DFT results

DFT (r2SCAN) predicts that gold vanadium oxide (AuVO3) (Pbcm, orthorhombic) has a compression modulus of 14 GPa. DFT (r2SCAN) gives rhodium palladium zinc telluride (Rh4Pd4Zn6Te) (P4mm, tetragonal) a compression modulus of 156 GPa.